1. clean (100)-oriented TiN surface, reaction Ru(tmm)(CO)3 → Ru(tmm)(CO)2* + CO* (Ru(tmm)(CO)3 = tricarbonyl(trimethylenemethane)ruthenium) at a full inhibitor layer of iodoethane (bound by EtI → C2H5* + I*; 1.7 per nm²), 1.78 nm² periodic slab, gas held at 10 Pa: transition-state theory on r2SCAN+rVV10 (remark: not checked against measurements; an unconfirmed saddle; with estimated vibrations) log10 of the rate constant of the reverse reaction in s⁻¹ at 250 °C -0.6